## CrFe2 (Fmmm), -0.5% biaxial strain in the (001) plane
PBEsol results
DOS within ~0.4 eV of E$_{F}$: 0.984 states/eV per atom
maximum atom-resolved spin moment: 1.982 μB
strain energy per atom: 0.801 meV per atom
average in-plane normal stress (+ tensile, − compressive): -2.377 GPa

## Fe$_{7}$Co (P2/m)
MEAM (force field) results
remark: without LO-TO splitting
highest Γ-point phonon frequency: 296 cm^-1

## GeSiN2O (P21), -2.4% biaxial strain in the (001) plane
PBEsol results
lattice constant a: 5.243 angstrom
b-axis length: 4.869 angstrom
lattice parameter c: 5.426 angstrom
density: 3.868 g/cm^3
average nearest-neighbor distance ⟨d$_{NN}$⟩: 1.692 angstrom
smallest first-neighbour distance of germanium: 1.758 angstrom

## Tl$_{2}$Ga$_{2}$SSe$_{3}$ (P3m1), at 1.5 gigapascals
MACE-MPA-0+D3(BJ) (machine-learned potential) results
volume per atom: 25.3 Å³ per atom

## BiTe (P-3m1)
PBE+D3(BJ) results
lattice constant a: 4.427 angstrom
lattice parameter c: 23.80 angstrom
density: 8.301 g/cm^3
average nearest-neighbor distance ⟨d$_{NN}$⟩: 3.103 angstrom
smallest first-neighbour distance of tellurium: 3.076 angstrom
longest Te–neighbour distance in the first coordination sphere: 3.251 angstrom
lab value: a = 6.47 Å (298 K), density 8.16 g/cm³ (tsumoite, hexagonal)

## BaCaTi$_{2}$O$_{6}$ (Imm2)
r2SCAN results
remark: doubtful
hole effective mass m$_{h}$* harmonically averaged over directions: 1.406 m_0

## CdGa$_{2}$S$_{4}$ (Fd-3m), -2.4% strain applied along the [001] axis
PBEsol results
strain energy per atom: 1.317 meV per atom
tension-positive uniaxial stress: -0.823 GPa

## PdAuAl$_{4}$ (R-3m)
PBE results
lattice constant a: 4.236 angstrom
lattice parameter c: 20.88 angstrom
density: 6.313 g/cm^3
average nearest-neighbor distance ⟨d$_{NN}$⟩: 2.565 angstrom
smallest first-neighbour distance of aluminum: 2.538 angstrom
longest Al–neighbour distance in the first coordination sphere: 2.992 angstrom